DFT results

When Re6MnB3 (P63mc, hexagonal) is calculated with r2SCAN, the shear modulus μ is 168 GPa and the modulus of elasticity is 433 GPa.
We ran r2SCAN on CoFeO3 (R-3, rhombohedral) and found that its shear modulus μ is 95 GPa and its modulus of elasticity is 250 GPa.
When antiperovskite Ba3SnO (Pm-3m) is calculated with r²SCAN+rVV10, the shear modulus μ is 29 GPa and the modulus of elasticity is 71 GPa.
When ThMn3Ga2 (P6/mmm, hexagonal) is calculated with r2SCAN, the shear modulus μ is 58 GPa and the modulus of elasticity is 141 GPa.